Simulation summary

[PBE+D3(BJ)] orthorhombic LaLuO3 [Pnma, No. 62], (001) facet, 11.6 Å thick film: ionization potential = 4.8 eV
[DFT-PBEsol] MgSnN2 [P3m1], (11-20) surface, 6.8 Å film: ionization potential = 5.2 eV
[DFT-PBE] monoclinic AgP2 [P21/c, No. 14], (001) facet, 14.2 Å thick film: ionization potential = 5.2 eV
[PBE+D3(BJ)] SnGeO4 [P21/c], (001) surface, 7.4 Å film: ionization potential = 7.4 eV
[DFT-PBE] tetragonal K2PtH4 [I4/mmm, No. 139], (100) facet, 8.5 Å thick film: ionization potential = 4.7 eV
[PBE+D3(BJ)] monoclinic W3S4Se2 [Cm, No. 8], 2D form, 1-layer (remark: doubtful): ionization potential = 5.2 eV
[DFT-PBE] Sc4SeS5, neutral S vacancy (site 3 of 5) in a sheet, 30-atom cell (remark: doubtful): ionization potential = 5.1 eV
[DFT (LDA)] TiO2-II [Pbcn], (100) surface, 4.5 Å film: ionization potential = 8.2 eV [measured: TiO2 (phase not stated): ionisation energy 7.3 eV]
[revPBE] monoclinic ordered HgSe0.4Te0.6 [C2, No. 5], (100) facet, 10.3 Å thick film (remark: doubtful: the cells may differ in a second way, such as a distortion that only some of them made, so their differences needn't come from the stated change): ionization potential = 5.3 eV
[DFT-PBEsol] monoclinic In2O3 [C2/c, No. 15], (001) facet, 7.9 Å thick film: ionization potential = 6.4 eV [measured: In2O3 (Ia-3): ionisation energy 8.15 eV]
[DFT-PBEsol] monoclinic BiSb3Se2Te4 [Cm, No. 8], (010) facet, 6.3 Å thick film: ionization potential = 4.7 eV
[MS2] Ga3P2As [P3m1], (11-20) surface, 3.9 Å film: ionization potential = 5.6 eV
[DFT-PBEsol] LiBeAs [P4/nmm], (100) surface, 14.9 Å film: ionization potential = 4.2 eV
[DFT-PBE] rhombohedral K4ZnP2 [R-3m, No. 166], (11-20) facet, 14.2 Å thick film: ionization potential = 2.8 eV
[DFT-PBE] GeSb2S2Te2, neutral tellurium on the sulfur site (3-fold site) in a sheet, 28-atom supercell (remark: doubtful): ionization potential = 5.1 eV
[DFT-PBE] LiBeBO3 [P-1], (010) surface, 4.0 Å film: ionization potential = 5.4 eV